Platinum incorporated on the cobalt sublattice (site 2 of 3) in AlCo3Cu4 (P3m1) (16.7% Pt doping) was studied in LDA, where its near-Fermi-level density of states (DOS, window half-width ≈ 0.4 eV) equals 0.757 states/eV per atom, its spin polarization around the Fermi energy equals -49.65 %, its total spin magnetic moment of the cell equals 8.069 μB and its largest atomic spin magnetic moment equals 1.633 μB.

Within GGA-PBEsol, Co3Ir3Ti2 (R-3m) is found to have a near-Fermi-level density of states (DOS, window half-width ≈ 0.4 eV) of 1.113 states/eV per atom, an arithmetic mean of the Voigt and Reuss shear moduli of 149.6 GPa, a Young's modulus (Voigt–Reuss–Hill average) of 380.9 GPa, a single-crystal elastic constant C11 of 529.7 GPa, a single-crystal elastic constant C12 of 179.2 GPa and a single-crystal elastic constant C13 of 140.4 GPa.

Within GGA-PBEsol, Sr2Ag4ZnAl3 (P-4m2) is found to have a near-Fermi-level density of states (DOS, window half-width ≈ 0.4 eV) of 0.544 states/eV per atom.

A neutral Ti vacancy (site 1 of 2) in Ti3CoS6 (R-3) (30-atom cell) was studied in r2SCAN+rVV10 (remark: doubtful: the cells may be in different spin or electronic states, so their differences needn't come from the stated change), where its near-Fermi-level density of states (DOS, window half-width ≈ 0.4 eV) equals 0.393 states/eV per atom.